Computed values

Calculations on NbVMn2 (space group Pmma) with r²SCAN yield an unscreened free-carrier plasma energy ħω_p of 5.13 eV, an unscreened plasma energy (minimum over polarisation directions) of 4.45 eV, a lowest-energy plasmon of 11.25 eV, a solar absorptance α_s (opaque) of 42 %, a luminous transmittance of a 10 nm thick film of 23 % and a hyperbolic spectral bandwidth Δ(ħω) of 0.00 eV.